Computed values

Calculations on a neutral In vacancy (next to 3 As and 1 P) in In2GaP2As (P3m1) (24-atom cell, from the pure elements) with GGA-PBEsol (remark: doubtful) yield a ΔE_f of 2.76 eV.
With LDA, we obtain for a (001)-oriented film of FK (about 14 Å thick, with rubidium in place of the outermost potassium) an ionisation energy of 5.81 eV.
With mBJ, we obtain for AlInO3 (P1, no. 1) a calculated largest gap near E_F of 3.253 eV and a calculated HOMO-LUMO energy gap ΔE_HL of 3.253 eV.
Calculations on the point defect As(Si) (next to 1 Pd and 5 Pt) in Ge2PdPt3Si2 (Pm, no. 6) (x_As = 12.5%) with GGA-PBEsol yield an electronic DOS in a window of about ±0.4 eV centered on the Fermi energy of 0.291 states/eV per atom.
Calculations on the point defect Bi(As)[0] in AsBi (R3m, no. 160) (32-site supercell, μ_As at the As-rich limit) with r²SCAN yield a ΔE_f of 0.51 eV.
With r²SCAN, we obtain for a (110)-oriented FeHgPt2 surface (P4/mmm, no. 123) (6.1 Å thick layer) a work function Φ of 4.82 eV.
Calculations on InGa4P5 (Cm) with GGA-PBEsol yield a bulk elastic modulus of 81 GPa.
Calculations on the point defect Vac(Ge)[0] (site 6 of 15) in ordered Ge0.9375Si0.0625 (P3m1, no. 156) (supercell of 48 atoms) with GGA-PBE yield an average outward displacement of the defect's nearest neighbors of -0.328 Å and a maximum atomic displacement in the host lattice of 0.351 Å.